First-principles data

Fe2Al2Si3 (Im-3m, cubic) / DFT (r2SCAN) / cell volume per atom 13.0 Å^3/atom
Cu2HfS3 (Pnma, orthorhombic), treated as non-magnetic / r2SCAN+rVV10 / formation energy from the elements -1.02 eV per atom
AgMnSbO4F2 (P2_1/c, monoclinic) / r2SCAN+U / largest atomic magnetic moment 2.56 μB / magnetic polarization J 0.00 T / energy advantage of parallel spin alignment over the best alternative arrangement -3 meV per magnetic atom
LaYIn2 (Fm-3m, cubic) / DFT (r2SCAN) / bulk elastic modulus 56 GPa
AsF5 (I4/m, tetragonal) / hybrid DFT (HSE06) / calculated minimum vertical gap between the valence and conduction bands 6.95 eV
Cr2Se3 (Pbcn, orthorhombic) / r2SCAN+rVV10 / D_calc 5.88 g/cm³ / E_coh per atom 3.91 eV per atom [measured: Cr2Se3 (M (monoclinic, I2/m), C2/m): density 5.84 g/cm³ (X-ray density); Cr2Se3 (phase not stated): cohesive energy 3.47 eV per atom (heats of formation)]
ThC (P-62m, hexagonal) / DFT (r2SCAN) / formation energy from the elements -0.08 eV per atom [measured: ThC (NaCl type, Fm-3m): formation enthalpy -125 kJ/mol]
LaAl4Si3 (P-3m1, trigonal) / DFT (r2SCAN) / formation energy from the elements -0.18 eV per atom